Computed values

Within rev-vdW-DF2//r2SCAN+rVV10, MoO2Cl2 adsorbed on a full inhibitor layer of CF3COOH (bound by CF3COOH + OH* → C2O2F3* + H2O; 3.4 per nm²), less one molecule per cell, on amorphous SiO2 with 4.1 OH per 100 Å² of surface (1.45 nm² cell) (remark: not checked against measurements; one patch of a glass that a learned potential made; the slab has a lower form) is found to have an adsorption energy for molecular (undissociated) adsorption, negative if favourable of -0.56 eV.
Tetrakis(ethylmethylamido)hafnium adsorbed on a full inhibitor layer of trimethoxy(propyl)silane (bound by Si(nPr)(OMe)3 → SiC6H15O3* + ½ H2; 1.9 per nm²) on bare Ru(0001) (1.57 nm² cell) was studied in optB88-vdW//r2SCAN+rVV10 (remark: not checked against measurements), where its adsorption energy for molecular (undissociated) adsorption, negative if favourable equals -1.15 eV.
Within optB88-vdW//r2SCAN+rVV10, MoO2Cl2 adsorbed on a full inhibitor layer of (dimethylamino)trimethylsilane (bound by SiMe3(NMe2) → SiC5H14N* + ½ H2; 2.0 per nm²) on bare W(110) slab (1.48 nm² cell) (remark: not checked against measurements) is found to have an adsorption energy for molecular (undissociated) adsorption, negative if favourable of -1.69 eV.
MoO2Cl2 adsorbed on a full inhibitor layer of acetic acid (bound by AcOH + OH* → C2H3O2* + H2O; 5.4 per nm²), less one molecule per cell, on amorphous Al2O3 with 7.2 OH per 100 Å² of surface (1.11 nm² cell) was studied in ωB97M-V//r2SCAN+rVV10 (remark: not checked against measurements; one patch of a glass that a learned potential made; the reference layer relaxed to a lower form; the slab has a lower form), where its adsorption energy for molecular (undissociated) adsorption, negative if favourable equals -1.19 eV.